First-principles data

1. RuIrNi2Al4 in Pmm2, +2.25% biaxial strain in the (001) plane: DFT-LDA (remark: doubtful: the k-mesh, or the interpolation on it, may be too coarse) average DOS within approximately ±0.2 eV of the Fermi level 0.437 states/eV per atom
2. Zn2SnSiO6 in R3: DFT (PBEsol) single-crystal elastic constant C13 134.3 GPa, single-crystal elastic constant C33 304.2 GPa, single-crystal elastic constant C44 94.96 GPa, polycrystalline Poisson's ratio ν (Hill average) 0.297, aggregate compressional wave velocity V_P 7.476 km s⁻¹, S-wave velocity of the polycrystalline material 4.019 km s⁻¹
3. BAl4PSb4 in R3m: DFT (r2SCAN) ρ_calc 4.164 g/cc, average nearest-neighbour interatomic distance 2.471 angstrom, length of lattice vector a 4.139 angstrom, lattice parameter c 51.33 angstrom, average nearest-neighbor distance at the 4-coordinate B site 2.442 angstrom
4. SrMoS3 in Pm-3m: DFT (r2SCAN) cell volume per atom 21 Å³ per atom
5. TaRu in P4/mmm, +1.5% uniaxial strain along [001], other dimensions held: DFT (r2SCAN) average nearest-neighbour interatomic distance 2.760 angstrom, smallest first-neighbour distance of tantalum 2.760 angstrom, maximum distance from Ta to its first-shell neighbors 3.448 angstrom
6. MgGa2Se3Te in C2: PET-OMat-S (machine-learned potential) heat of formation -0.7 eV atom⁻¹
7. CO2 in Pnma, at 0.5 GPa: DD-RSH-CAM calculated minimum direct band gap 12.36 eV
8. Ga3Al2N2P3 in Cm: SevenNet-0 (machine-learned potential) cell volume per atom 17 Å³ per atom
9. Rb2KNb3O9 in P3m1, at 6 GPa: hybrid DFT (HSE06) calculated minimum direct band gap 3.959 eV, median of the optical transition energies 9.362 eV
10. ordered Hf0.5Zr0.5TiVRu in P-4m2: DFT-LDA (remark: doubtful: it includes the strain energy of another functional's geometry) heat of formation -0.2 eV atom⁻¹
11. Ti3Mn8Al in P3m1: DFT (PBEsol) calculated E_gap 0.0 eV
12. ordered CaAl1.5Ga0.5Te4 in C2: DFT (r2SCAN) directionally averaged hole effective mass (harmonic mean) 0.918 mₑ
13. Li4Au3Sb in I4/mmm: HSE12s average DOS within approximately ±0.2 eV of the Fermi level 0.168 states/eV per atom
14. Zn5S3Se2 in Cm: PBE0 calculated minimum direct band gap 3.560 eV
15. NiAu3 in I4/mmm: DFT (PBEsol) calculated E_gap 0.0 eV
16. Co3PtNi2 in P2/m: DFT (r2SCAN) average DOS within approximately ±0.2 eV of the Fermi level 0.734 states/eV per atom, electron spin polarization in an energy window around E_F -61.02 %, largest on-site spin moment 2.058 μB
17. Cs2CaZn2S4 in C2/m, +2% uniaxial strain along [010], other dimensions held: r2SCAN+D3(BJ)-ATM strain energy E_s 2.258 meV/atom, σ_uniaxial (tensile > 0) 1.349 GPa
18. Cs2NaScCl6 double perovskite in Fm-3m, +2% biaxial strain in the (001) plane, other dimensions held: DFT (r2SCAN) (remark: doubtful) directionally averaged hole effective mass (harmonic mean) 1.892 mₑ
19. ordered CeSeBr0.5Cl0.5 in P-4m2, +1% uniaxial strain along [001]: DFT (PBEsol) mean transverse strain ε_trans -0.240 %
20. Ce2S2Cl5 in Cmmm: GAM (remark: doubtful: it includes the strain energy of another functional's geometry) heat of formation -1.4 eV atom⁻¹
21. Ga2Al5Sb7 in R3m: r2SCAN+rVV10 CBM effective mass 0.12 mₑ
22. Ti4NiGaN2 in P-6m2: DFT (r2SCAN) average DOS within approximately ±0.2 eV of the Fermi level 0.680 states/eV per atom
23. Mn2Rh3P in P-3m1: DFT (PBEsol) heat of formation -0.2 eV atom⁻¹
24. BaPbHgO2Cl2 in Cm, on the lattice of BaPbHgO2Br2: DFT (r2SCAN) CBM effective mass 0.89 mₑ